monoclinic GdSiO [C2/m, No. 12] by r2SCAN → E_f -2.29 eV atom⁻¹
trigonal ZrSnS3Te [P3m1, No. 156] by HSE06 (remark: doubtful: it includes the strain energy of another functional's geometry) → E_f -0.92 eV atom⁻¹
TlIn4I5 [R-3m] by HSE06 → E_f -0.62 eV atom⁻¹
trigonal NaCsTeSe [P3m1, No. 156] by MS1 → E_f -0.91 eV atom⁻¹
rhombohedral Sn3In2Cu3 [R-3m, No. 166] by r2SCAN → E_f 0.28 eV atom⁻¹
Y3Co3In [Cmcm] by r2SCAN → E_f -0.22 eV atom⁻¹
hexagonal V2WS4Se2 [P-6m2, No. 187] by rev-vdW-DF2 → E_f -0.86 eV atom⁻¹
LiZn2AlSe4 [I-4] by r2SCAN+D3(BJ) → E_f -1.03 eV atom⁻¹
tetragonal AuRuMn2Sb2 [P-4m2, No. 115] by MACE-MPA-0 (machine-learned potential) → E_f -0.04 eV atom⁻¹
tetradymite-type Bi2SeTe2 [R-3m, No. 166] by LDA → E_f -0.28 eV atom⁻¹ [experimental value: formation enthalpy = -112 kJ/mol, or -0.232 eV/atom]
orthorhombic In4ZnMgO8 [Amm2, No. 38] by r2SCAN → E_f -1.86 eV atom⁻¹
tetragonal Co8W3Ti [P-4m2, No. 115] by r2SCAN → E_f 0.02 eV atom⁻¹
tetragonal Zn8Si [I4/mmm, No. 139] by r2SCAN → E_f 0.12 eV atom⁻¹
Hf4AuAsO2 [P-6m2] by LAK (remark: doubtful: it includes the strain energy of another functional's geometry) → E_f -1.40 eV atom⁻¹
Sb4SSe5 [C2/m] by PET-OMAD-S (machine-learned potential) → E_f -0.20 eV atom⁻¹
tetragonal Ir2ScHf [P4_2/mmc, No. 131] by WC (remark: doubtful: it includes the strain energy of another functional's geometry) → E_f -0.96 eV atom⁻¹
rhombohedral NbCuSe3 [R-3, No. 148] by MS2 (remark: doubtful: it includes the strain energy of another functional's geometry) → E_f -0.45 eV atom⁻¹
cubic BaCsP [F-43m, No. 216] by SCAN → E_f -0.70 eV atom⁻¹
tetragonal Ga4Ta2Sc [I4/mmm, No. 139] by HSE06 → E_f -0.45 eV atom⁻¹
tetragonal AlBiCu2Se4 [I-42m, No. 121] by SevenNet-0 (machine-learned potential) → E_f -0.42 eV atom⁻¹
monoclinic AlInSb2 [Cm, No. 8] by PBEsol → E_f 0.02 eV atom⁻¹
Cd3Zn3TeS3Se2 [Cm] by r2SCAN → E_f -0.78 eV atom⁻¹
rhombohedral Cr2MnSiSe6 [R3, No. 146] by PBEsol → E_f -0.37 eV atom⁻¹
tetragonal Ag2Ni5Sb [I4/mmm, No. 139] by PBEsol → E_f 0.02 eV atom⁻¹